Within r2SCAN + Kubo-Greenwood on PBEsol geometries, a-Ir24Ta36N40 (melt-quenched, atoms at rest) (remark: this method missed its lab check on glasses; the true value may be far higher, owing to localization; its elements have begun to separate, so it may depend on the cell's size; a learned potential made the glass) is found to have a residual electrical resistivity ρ_res of 418 μΩ·cm.

Within DFT (r2SCAN), Sr on Zr's site next to interstitial F in monoclinic ZrO2 in P21/c (charge -3) is found to have a Zr Bader charge (one atom, 3.8 Å from the defect center) of 2.66 e.

the reaction MoH2(cyclo[CCHCHCHCH])(Cp)* → MoH2(Cp)* + cyclo[CCHCHCHCH]* on Mo/N-terminated β-Mo2N(001) was studied in RPBE//rev-vdW-DF2 (remark: this method puts whole depositions too far uphill; an adsorbate's ring lies on the surface, and has nearly left its metal), where its reaction energy with each species adsorbed separately equals -0.47 eV.

Cu on Ga's site in zinc-blende GaP in F-43m (charge 0, spin 1, about C3v symmetry, nucleus: P with 1 Cu at 2.27 Å and 3 Ga at 2.34 Å, 2.27 Å from the atom with the most spin) was studied in hybrid DFT (HSE06) (remark: sensitive to the k-mesh), where its atomic spin population (Voronoi partitioning) equals 0.041 electrons, its PAW-sphere p spin population of the atom equals 0.024 electrons and its atomic d spin population ρ_d (PAW sphere) equals 0.004 electrons.

Within DFT-PBEsol, the band of the antisymmetric C-H stretch of CH2 bonded to two C (mixed with the antisymmetric C-H stretch of CH2 bonded to C and Si; one mode per cell) at the reacting site before the step O-H* + O-Si(nPr)Cl2* → (O)2Si(nPr)Cl* + HCl (earlier: Si(nPr)Cl3 binds at O-H and loses Cl as HCl) on amorphous SiO2 with 4.1 OH per nm² (1.5 nm² cell) (remark: not checked against measurements; one small patch, and a learned potential made the glass) is found to have an IR intensity per cell with the field normal to the surface of 2.1 km/mol.

An N atom (in NH2; bonded to 2 H, and to Ti of the surface) of the adsorbed product of the step NH3 → NH2* + H* (NH3 dissociates at a bond to H) on bare TiN(100) surface (coverage 0.86 per nm²) was studied in r2SCAN ΔSCF on r2SCAN+rVV10 geometries (remark: not checked against measurements; the program warned about the relaxation's electronic state; the product may have lower forms), where its E_B(N 1s) + Φ(adsorbate-free surface) − E_B(N 1s of N bonded to 3 H in gas-phase NH3) equals -5.43 eV, its initial-state N 1s binding energy shift (vs. N bound to 3 H in gaseous NH3, work function of the adsorbate-free surface added) equals -1.32 eV and its final-state (FS) term of the N 1s CLS (ref. N bound to 3 H in NH3 gas, adsorbate-free surface WF added) equals -4.11 eV.

Within DFT (r2SCAN), an O atom (bonded to 2 Ga and 1 Zn; to 2 Ga without the defect; 3.61 Å from the defect) at an O vacancy holding two H (charge +2; as one H on metal and a hydroxyl; the missing O was bonded to 2 Ga and 1 Zn; nearest metals Ga at 1.8 Å, Ga at 1.9 Å, Zn at 3.2 Å, Ga at 3.4 Å and Ga at 3.5 Å) in a-Ga-Zn-O (cation ratio Ga:Zn = 2:1) (remark: not checked against measurements; a learned potential made the glass; without the cell's charged background, about 0.2 eV higher per unit of positive charge; with the core hole its sign may differ) is found to have an initial-state O 1s core-level shift (CLS) from the mean O binding energy in the defect-free film of 0.12 eV and an initial-state O 1s core-level shift (CLS) from the same atom's binding energy in the pristine structure of 0.43 eV.

Within DFT (r2SCAN), AlSb (F-43m) with Se on 1.56% of the Sb sites (2.7×10²⁰ cm⁻³) (periodic array of neutral dopants, at the undoped r2SCAN+rVV10 lattice, no spin-orbit coupling) (remark: not checked against measurements; its carriers are neither clearly free nor bound) is found to have a doping-induced valence band edge shift (aligned at the host cores) of -0.023 eV, an unfolded weight at the valence band edge E_v of 98 % and a Se contribution to the valence band maximum of 0.3 %.

The (11-29) surface plane of hexagonal Ti in P63/mmc (unreconstructed, vicinal to (0001)) was studied in LDA on rescaled PBEsol geometries (remark: not checked against measurements), where its work function Φ equals 3.9 eV. Measurements on Ti (hcp, P63/mmc) find a work function of 4.33 eV.

Within r2SCAN+rVV10, a short-circuited capacitor of tetragonal P4mm PbTiO3 (001) between a SrO-terminated SrRuO3(001) bottom electrode and a Pt(001) top electrode (17 cation planes thick, ending in TiO2, cubic perovskite SrRuO3 and fcc Pt strained to fit the film, abrupt single-domain model, polarized away from the top interface, at the interface that the polarization points away from) (remark: not checked against measurements) is found to have a d(outermost film cations–first electrode plane) of 2.31 angstrom, a buckling of the interfacial electrode plane of 0.00 angstrom, an areal charge density σ of the nearer electrode half from Bader analysis of 1.22 e/nm², an average Bader charge of the film's outermost O atoms of -1.10 e and a z(outermost O) − z(outermost cations) in the film (z pointing outward) of 0.22 angstrom.

Within PBEsol on r2SCAN+rVV10 geometries, a short-circuited Au(111)/Hf0.5Zr0.5O2(001)/Au(111) capacitor with a polar Pca2_1 film (8 cation planes thick, ordered alloy, fcc Au strained to fit the film, abrupt single-domain model, polarization counted from cubic fluorite, polarized from bottom to top, with one O moved from the film's outermost layer into the electrode at the bottom interface, one per 79 Å², neutral cell) (remark: the same calculation in r2SCAN+rVV10 missed its lab check; an electrode reconstructed; includes a change in the film far from the defect) is found to have an O transfer energy from the film into the electrode of 3.22 eV.

the reaction Al(CH3)2Cl* → Al(CH3)2* + Cl* on Al-terminated θ-CuAl2(001) precovered with 2.2 hfac per nm² (1.83 nm² cell, hfac: hexafluoroacetylacetonate) was studied in r2SCAN+rVV10//rev-vdW-DF2 (remark: the same calculation in rev-vdW-DF2 missed its lab check on clean surfaces' barriers; the layer has a lower arrangement that the search missed; the surface itself rearranges; counts from the reactant's rearranged layer; the top may be too high, as its layer is in a higher form than the reactant's; the search may have missed a lower arrangement of the layer; it binds differently on the clean surface; the clean surface's cell may differ in width), where its difference in gas-referenced transition-state energy between the covered and clean surfaces (covered − clean) equals 0.21 eV.

Within DFT (r2SCAN), the Fe_Ga-H_i associate in wurtzite GaN (net spin 5 μB at charge +1 and 4 μB at charge 0, in a metastable form at charge 0) (remark: the carrier changes its orbital on the way; from an extrapolated curve; such barriers missed their lab check, and real ones can be far lower) is found to have a ΔE_b for electron capture, q = +1 (classical, from potential energy curves along the configuration coordinate) of 0.03 eV.

The recoil ejection of Zn from the surface of unterminated wurtzite-phase ZnO(10-10) (kick 25° from the outward normal at a random open azimuth to the Zn atom, which has 3 Zn-O bonds to the surface and lies 0.34 Å below the highest atom, 1.34 nm² cell at 0 K) was studied in DFT (r2SCAN), where its mean Zn-O bond length between it and the substrate before the kick equals 1.90 angstrom, its q_Bader of the kicked Zn (before the kick) equals 1.22 e and its mean Bader charge on the bonded O neighbors before the kick equals -1.24 e.

Within G0W0@ωB97X-D3(BJ)//ωB97X-D3(BJ), gaseous LaCp2(SiH3) (name: bis(cyclopentadienyl)(silyl)lanthanum) (remark: not checked against measurements) is found to have an ionization energy of occupied level 7, counted from the highest, degenerate levels grouped of 13.3 eV, an ionization energy of occupied level 8, counted from the highest, degenerate levels grouped of 13.6 eV, an ionization energy of occupied level 9, counted from the highest, degenerate levels grouped of 15.9 eV, an ionization energy of occupied level 10, counted from the highest, degenerate levels grouped of 17.4 eV, an ionization energy of occupied level 11, counted from the highest, degenerate levels grouped of 17.9 eV and an ionization energy of occupied level 12, counted from the highest, degenerate levels grouped of 22.3 eV.

the second transition state of the H2SO4 wet etch step cutting the Ti-N bond of Ti(OH)3-NHTi(OH)3, a cluster standing in for the oxidised surface of titanium nitride (3 further explicit waters, etchant at 1 mol/L, its parts already together, a path on which the metal first binds the new group; at this point: Ti-O forms) was studied in B3LYP-D4/C-PCM, where its imaginary-mode frequency ν_i (magnitude) equals 125 1/cm.

Within hybrid DFT (HSE06), an O atom (bonded to 1 P at 1.59 Å and 1 Si at 1.60 Å with an angle of 166°; bonded to the added P; 4.0 Å into the amorphous SiO2 from the interface) at a Si dangling bond (backed by three O) with P in place of the Si (charge 0; 4.3 Å into the amorphous SiO2 from the interface) in a stack of Si(110)–SiO2 interface (remark: one small model of the interface) is found to have a ground-state intrinsic atomic orbital (IAO) charge on the oxygen atom of -0.88 e.

An H atom (of a hydroxyl; nearest O at 0.973 and 2.18 Å; its O has Zn at 2.08 Å (which has 5 O), In at 2.23 Å (6 O), In at 2.28 Å (7 O)) at interstitial H (charge +1; as a hydroxyl; nearest metals Zn at 2.5 Å, In at 2.7 Å, Zn at 2.7 Å, In at 2.8 Å and Ga at 3.1 Å) in amorphous In-Ga-Zn oxide (In:Ga:Zn = 2:3:1) was studied in DFT (r2SCAN) (remark: such values missed their lab check, which had only other elements; a learned potential made the glass; includes a lasting rearrangement of the glass), where its ²H C_Q equals 0.275 MHz and its asymmetry parameter η of the electric field gradient tensor equals 0.03.

solid FePb2(hfac)6 (molecular crystal, space group P-1, 1 formula unit per primitive cell, an ordered model of a disordered crystal) was studied in rev-vdW-DF2 (remark: this method missed its lab check on differences between like compounds; probably too high, as the crystal has no thermal expansion or disorder; a very soft mode may overstate the entropy and pressure), where its sublimation entropy ΔS_sub at 298 K and 1 bar equals 351 J/(mol K).

An O atom (bonded to 2 In and 1 Ga; 2.56 Å from the defect) at an O vacancy (charge +2; the missing O was bonded to 3 In and 1 Ga; nearest metals Ga at 2.0 Å, In at 2.3 Å, In at 2.7 Å, In at 2.8 Å and In at 3.1 Å) in a-In-Ga-O (cation ratio In:Ga = 3:1) was studied in LAK on r2SCAN geometries (remark: such values missed their lab check; a learned potential made the glass), where its ¹⁷O quadrupole coupling constant (C_Q) equals 5.58 MHz.

the gas-phase ligand exchange Ru(Me-amd)2(CO)2 + BCl3 → Ru(Me-amd)Cl(CO)2 + BCl2N(C(CH3)(NCH3))(CH3) (Me-amd: N,N'-dimethylacetamidinate) was studied in transition-state theory with Eckart tunneling on ωB97M-V//ωB97X-D3(BJ) (remark: not checked against measurements; overstated, as the saddle lies below the reactants), where its decadic logarithm of the reaction rate constant in cm³ per molecule per second at 100 °C in the high-pressure limit equals -11.9, its decadic logarithm of the reaction rate constant in cm³ per molecule per second at 200 °C in the high-pressure limit equals -12.8, its decadic logarithm of the reaction rate constant in cm³ per molecule per second at 300 °C in the high-pressure limit equals -13.3 and its decadic logarithm of the reaction rate constant in cm³ per molecule per second at 400 °C in the high-pressure limit equals -13.6.

Within transition-state theory on RPBE with PBEsol's prefactor, an isolated Co adatom at the A-type step (square microfacet) of Zr(0001) (remark: the same calculation in r2SCAN+rVV10 missed its lab check on barriers; the program warned about an electronic state; functionals disagree on its spin; the slab's magnetism may be an artefact) is found to have a k_edge per path for hopping along the step foot (T = 25 °C) of 24 s⁻¹, a k_edge per path for hopping along the step foot (T = 100 °C) of 4400 s⁻¹, a k_edge per path for hopping along the step foot (T = 250 °C) of 1.6e+06 s⁻¹ and a k_edge per path for hopping along the step foot (T = 400 °C) of 4.4e+07 s⁻¹.

Within DFT (r2SCAN), Hf at the Σ3 (111)[1-10] symmetric tilt grain boundary in bcc Mo (one solute atom per 0.69 nm²) (remark: this method missed its lab check) is found to have a minimum segregation energy over all sites, relative to a substitutional site in bulk Mo (negative if bound) of -0.39 eV.

Within r2SCAN+rVV10 + harmonic transition-state theory on rescaled r2SCAN geometries and vibrations, P_i diffusion in hexagonal TaN in P-6m2 (at rest P takes a site of N and pushes that atom out, in the fastest direction, within the (001) plane, under 1 bar of P2, as if the solution stayed dilute and no compound formed) (remark: not checked against measurements; the small cell strains the interstitial, raising its energy; the small cell strains the saddle, raising its energy; a lower path may have been missed) is found to have a log₁₀[Φ/(atoms m⁻¹ s⁻¹)] at 100 °C of -118.9, a log₁₀[Φ/(atoms m⁻¹ s⁻¹)] at 400 °C of -57.9 and a log₁₀[Φ/(atoms m⁻¹ s⁻¹)] at 800 °C of -29.7.

the reaction AlCl3* → AlCl2* + Cl* on Al/Sc-terminated Al3Sc(111) precovered with 4.3 N(CH3)2 per nm² (1.16 nm² cell) was studied in RPBE//rev-vdW-DF2 (remark: the saddle has no imaginary mode on a rigid slab; the surface itself rearranges), where its E_TS relative to the gas-phase reactant equals 0.89 eV.

Within optB86b-vdW on r2SCAN geometries, vacancy-mediated migration of beryllium in hexagonal HfB2 in P6/mmm (on Hf's site, paired with a vacancy of Hf) (remark: not checked against measurements; may not be converged with the cell's size) is found to have an impurity–vacancy binding energy (positive if attractive) of 0.21 eV.

Within DFT (r2SCAN), FeAl in Pm-3m (in tension along [110], other stresses relaxed) (remark: a lower, probably false magnetic state was set aside; run without spin, though a magnetic state lies lower at the highest stress; past the first instability in r2SCAN) is found to have a smallest iron–aluminum separation at maximum stress between atoms that were neighbours at zero strain of 2.41 angstrom, a largest separation of initially neighbouring iron and aluminum atoms at the highest stress reached of 2.89 angstrom, a d_min(Fe–Fe) at peak stress (neighbor pairs of the unstrained lattice) of 2.68 angstrom, a length of the longest original Fe–Fe bond at the stress maximum of 3.25 angstrom, a d_min(Al–Al) at peak stress (neighbor pairs of the unstrained lattice) of 2.68 angstrom and a length of the longest original Al–Al bond at the stress maximum of 3.25 angstrom.

Within hybrid DFT (HSE06), an As-vacancy defect near the interface of pseudomorphically strained In0.5Ga0.5P on GaAs(001) (7.7 Å into the GaAs from interface 1, at a site bonded to 4 Ga) (remark: one site in one model; the defect moves or rebonds away from this site; not converged with the cell's size; this method missed its lab check) is found to have a U_eff (q = -1) of 0.56 eV and a U_eff (q = -2) of -0.46 eV.

gaseous BH3 (name: borane) was studied in binary-encounter-Bethe (BEB) theory on G0W0 levels//ωB97X-D3(BJ) (remark: this method missed its lab check), where its maximum total ionisation cross section by electron impact equals 3.23 Å².

Within r2SCAN+rVV10//rev-vdW-DF2, AlH(CH3)2* → AlH(CH3)* + CH3* on F-precovered, Al-terminated RuAl(100) (13.0 F/nm²) (1.07 nm² cell) (remark: this method puts whole depositions too far uphill; the surface itself rearranges; a bond is so stretched that an adsorbate may be little more than its pieces; the layer rearranges into a higher form than its reference, and a lower one may exist) is found to have a reaction energy with each species adsorbed separately of -2.23 eV.

Within r2SCAN ΔSCF on HSE06 geometries, an Al atom (bonded to 4 O at 1.73 to 1.82 Å; 3.2 Å from the defect's centre; 1.6 Å into the amorphous Al2O3 from the interface at the Ga face (0001) of GaN) at an O vacancy with added H (charge +3; 2.7 Å into the amorphous Al2O3 from the interface at the Ga face (0001) of GaN) in a stack of Al2O3/GaN(0001) (remark: atoms' shifts narrowly missed their lab check; one small model of the interface; the glass has partly ordered; includes a wider rearrangement of the stack; atoms move off their sites; the passivant doesn't stay bonded at the defect; the frozen core made Al's shifts 12% off in test molecules) is found to have an Al 2p chemical shift relative to the same atom in the absence of the defect of 0.79 eV.

Within DFT (r2SCAN), an O atom (bonded to 1 Ga and 2 Zn; 3.63 Å from the defect) at an O vacancy (charge 0; the missing O was bonded to 1 Ga and 2 Zn; nearest metals Zn at 1.3 Å, Ga at 1.6 Å, Zn at 2.2 Å, Zn at 3.4 Å and Ga at 3.4 Å) in amorphous Ga-Zn oxide (Ga:Zn = 1:2) (remark: such values missed their lab check; a learned potential made the glass) is found to have a ¹⁷O quadrupole coupling constant (C_Q) of 5.08 MHz and an asymmetry parameter η of the electric field gradient tensor of 0.21.